DFT results

formula	space group	case	theory	remark	result
an O vacancy near the interface of amorphous SiO2 on amorphous InGaZnO4 (model 2)	-	2.3 Å into the amorphous InGaZnO4 from interface 1, total charge +1, reaction: H in the O vacancy → the vacancy + H on a nearby anion	HSE06	one path at one site in one model; may include a change elsewhere in the stack; not checked against measurements	forward barrier 1.51 eV
2H-MoS2	P63/mmc	Ru on Mo's site	G₀W₀@r2SCAN + r2SCAN+rVV10 relaxation energies	less sure for a partly filled d or f shell; a charge may not be stable; a doubtful quasiparticle; not converged with the cell's size; not checked against measurements	transition level above valence band (+2/+1) -0.15 eV
atomic Cl on Si-terminated IrSi(011) (axes b < a < c)	-	-	rev-vdW-DF2	-	zero-point energy change on adsorption 0.03 eV; net Bader charge on the adsorbate -0.73 e; work function change on adsorption (one adsorbate per 1.57 nm²) 0.22 eV; highest harmonic wavenumber of the adsorbate 325 cm-1
gaseous Se	-	name: selenium atom	ωB97M-V//ωB97X-D3(BJ)	not checked against measurements	adiabatic electron affinity 1.98 eV
As-doped Ge (Fd-3m, 2.0×10²⁰ cm⁻³, 0.463 at.% substitutional As)	-	periodically repeated neutral dopants, lattice constants fixed at the undoped r2SCAN values, no SOC, L-point conduction band edge	TASK on r2SCAN geometries	not checked against measurements; the sampled k-points may miss some valleys	Fermi level above the conduction band edge (undoped host with as many electrons in jellium) 0.200 eV
gaseous MgH(OMe)	-	name: hydrido(methoxo)magnesium	ωB97M-V without VV10//ωB97X-D3(BJ)	not checked against measurements	mean static electronic polarizability 6.75 Å³
hydroxylated α-Al₂O₃(0001) slab carrying 15.3 bridging OH groups per square nanometer of surface	-	C atom (in C3H9HfO3; bonded to 3 H and O; one of 3 alike) of the adsorbed product of the step O-H* + Hf(OMe)4 → O-Hf(OMe)3* + MeOH, adsorbed at an areal density of 0.73/nm²	r2SCAN ΔSCF on r2SCAN+rVV10 geometries	its lab check passed, but had no case like this; the product may have lower forms	core-level C 1s binding energy (from the vacuum level of the adsorbate-free surface, calibrated to one measured line) 290.39 eV
single Cu adatom on Ru(0001) with 0.25 ML Zr substituted into the top layer	-	-	r2SCAN+rVV10	the added element's arrangement is assumed	distance to the nearest Ru atom (at the easiest hop's saddle) 2.32 Å; height above the clean surface's outermost atom (at the easiest hop's saddle) 1.74 Å; Bader charge (at the easiest hop's saddle) -0.16 e; magnitude of its Hirshfeld spin moment (at the easiest hop's saddle) 0.00 μB
(101)-oriented α-cristobalite SiO₂ with a single-silanol surface concentration of 4.9 × 10¹⁴ cm⁻²	-	N atom (in C9H27N3Sn; bonded to H, 2 C and Sn; donating an H bond to O) of reacted Sn(iPr)(NMe2)3 (turned into C9H27N3Sn (with H2 from the slab, on O)), adsorbed at an areal density of 0.61/nm²	r2SCAN+rVV10	other products may be lower	bond length N-H 1.07 Å; bond length N-C 1.48 Å; bond length N-Sn 2.20 Å; hydrogen-bond length from H to its acceptor (donated to O) 1.60 Å; height above the adsorbate-free surface's top heavy atom 1.7 Å
amorphous HfO₂ surface bearing 6.7 OH groups per nm²	-	reaction [C5H7O2]* + HfCp2Cl2 → Cl* + [C5H7O2]Hf(C5H5)2Cl* (HfCp2Cl2 = dichlorobis(cyclopentadienyl)hafnium) at a full inhibitor layer of acetylacetone (enol) (bound by Hacac + OH* → C5H7O2* + H2O; 3.3 per nm²), supercell area 1.19 nm², p_gas = 10 Pa	transition-state theory on optB88-vdW//r2SCAN+rVV10	not checked against measurements; from a constrained structure, not a true saddle; one patch of a glass that a learned potential made; with estimated vibrations	Arrhenius activation energy of the reaction from the adsorbed state (250 °C) 2.15 eV; log10 of the rate constant of the reaction from the adsorbed state in s⁻¹ (250 °C) -7.3; log10 of the reverse rate constant in s⁻¹ (250 °C) -0.8; log10 of the forward rate per site in s⁻¹, ignoring the reverse reaction (250 °C) -12.9
clean Ir(111)	-	O atom (in CO; bonded to C; one of 2 alike) of reacted W(CO)6 (split into C4O4W (on Ir) and 2 × CO (on Ir)), adsorbed at an areal density of 0.98/nm²	r2SCAN on r2SCAN+rVV10 geometries	other products may be lower	Bader charge of O (ground state) -1.11 e; Bader charge of O (with the core hole, counting its charge) -0.70 e; adsorbate's gain of Bader electrons with the core hole (which overstates the charge transfer) 1.00; range of the initial-state O 1s shifts over the like atoms (highest less lowest) 0.06 eV
beta-N₄Si₃	-	phosphorus–hydrogen complex (P_Si–Hᵢ), ground-state structure at each charge state q	HSE06	not checked against measurements	transition level above the valence band top at a hydrostatic volume change of -1.5% (0/-2) 4.369 eV; transition level above the valence band top at a hydrostatic volume change of +1.5% (0/-2) 4.266 eV; transition level above the valence band top at -2% biaxial strain in the (001) plane (0/-2) 4.243 eV; transition level above the valence band top at +2% biaxial strain in the (001) plane (0/-2) 4.370 eV; transition level above the valence band top at -1% strain under uniaxial stress along [100] in the most favourable orientation (0/-2) 4.290 eV; transition level above the valence band top at +1% strain under uniaxial stress along [100] in the most favourable orientation (0/-2) 4.316 eV
the gas-phase dissociation MoBr2(CO)4 → MoBr2(CO)3 + CO	-	-	B2GP-PLYP-D3(BJ)//ωB97X-D3(BJ)	not checked against measurements; a ground state's spin is unsure	bond dissociation energy at 0 K 0.97 eV
polar orthorhombic (Pca21) ZrO2 with N on 3.12% of the anion sites and compensating vacancies on 1.56% of the O sites	-	stress-free, Zr32O61N2 cell, uniform polarization reversal through the tetragonal structure	PBEsol	the same calculation in r2SCAN+rVV10 missed its lab check; real films switch at far lower fields	intrinsic coercive field from the path's steepest slope (forward) 9.2 MV/cm; intrinsic coercive field from the path's steepest slope (backward) 6.6 MV/cm
non-crystalline In–Ga–Zn oxide with [In]:[Ga]:[Zn] = 2:1:2	-	O atom (bonded to 3 In and 1 Zn at 2.02 to 2.23 Å), defect-free, melt-quenched sample 2	LAK on r2SCAN geometries	such values missed their lab check; a learned potential made the glass	quadrupole coupling C_Q of ¹⁷O -1.70 MHz
V_O defect in amorphous InGaZnO₄ with a low density of 5.53 g/cm³	-	mean over samples, EF = Ec, versus ½O₂	DD-PBE0	a learned potential made the glass; not checked against measurements	lowest formation energy plus long-range migration barrier (charge +2) 4.93 eV
wurtzite AlN	P6₃mc	hydrogen–hydrogen complex (Hᵢ–Hᵢ), defect charge -1, electron spin 1/2, point symmetry close to C_3v	PBEsol on HSE06 geometries	this charge is never the stable one	net spin on all the Al atoms 0.09 electrons; net spin on all the H atoms 0.45 electrons; net spin on all the N atoms 0.46 electrons
α-Ga₂O₃	R-3c	carbon incorporated on the gallium sublattice, q = +1, C displaced from the lattice site after relaxation	HSE06	-	on-site force constant of C (softest direction) 24.7 eV/Å²; on-site force constant of C (intermediate direction) 69.4 eV/Å²; on-site force constant of C (stiffest direction) 69.4 eV/Å²
zinc blende InP	F-43m	gallium incorporated on the phosphorus sublattice, spin magnetic moments of 3 and 2 μB in charge states +1 and 0, respectively	HSE06 + one-dimensional multiphonon theory	the same atoms are lower as another defect; the spin is unsure; such values missed their lab check badly, and real capture can be far faster	direct multiphonon capture cross-section at 300 K (hole capture at charge 0) 7.8e-15 cm²; direct multiphonon capture cross-section at 150 K (hole capture at charge 0) 4.2e-15 cm²; direct multiphonon capture cross-section at 450 K (hole capture at charge 0) 9.7e-15 cm²; direct multiphonon capture coefficient at 300 K (hole capture at charge 0) 1.1e-07 cm³/s; activation energy of the capture cross-section near 300 K (hole capture at charge 0) 0.02 eV
clean W(110)	-	reaction [S]* + AlMe2(OiPr) → Me* + [S]AlMe(OiPr)* (AlMe2(OiPr) = isopropoxodimethylaluminium) at a full inhibitor layer of butanethiol (bound by BuSH → C4H9* + S* + ½ H2; 2.7 per nm²), supercell area 1.48 nm², p_gas = 10 Pa	transition-state theory on rev-vdW-DF2//r2SCAN+rVV10	not checked against measurements; an unconfirmed saddle; the product can fall back, so it assumes a further step that takes 1 s; the separated products may be too high; with estimated vibrations	log10 of the net rate per site in s⁻¹, ignoring competing reactions (150 °C) -18.5; log10 of the net rate per site in s⁻¹, ignoring competing reactions (250 °C) -18.0; log10 of the net rate per site in s⁻¹, ignoring competing reactions (350 °C) -17.6
reaction CF₃CO(g) + e⁻ → CF₃⁻(g) + CO(g)	-	parent molecule: trifluoroacetyl radical	PBE0-D3(BJ)//ωB97X-D3(BJ)	not checked against measurements	thermochemical threshold energy at 0 K -1.04 eV
gas-phase dissociative ionization e⁻ + B(vinyl)Cl2 → B(vinyl)Cl⁺ + Cl + 2 e⁻	-	-	r2SCAN-D4//ωB97X-D3(BJ)	not checked against measurements	thermochemical threshold energy at 0 K 11.86 eV
diamond cubic Si	-	aluminum–chromium complex (Al_Si–Crᵢ), charge +1, spin 2, about Cs symmetry, nucleus: Si with 4 Si at 2.33 to 2.36 Å, 4.88 Å from the atom with the most spin	r2SCAN on HSE06 geometries	the isotropic part lacks core polarization	isotropic ²⁹Si hyperfine coupling a -7.07 MHz; axial ²⁹Si hyperfine coupling b (A∥ = a + 2b) -0.68 MHz
substrate-free Hf₀.₅Zr₀.₅O₂ film 8 cation layers thick, cut parallel to the (-101) plane of the monoclinic P21/c crystal	-	layered Hf/Zr ordering, 4 adsorbed H₂O per face, 35 Å² surface cell	r2SCAN+rVV10	this method missed its lab check	surface energy (mean of both faces, relative to the crystal and free H2O at 0 K) -0.63 J/m²; energy change from the bare film (per H2O taken up, negative if favorable) -1.288 eV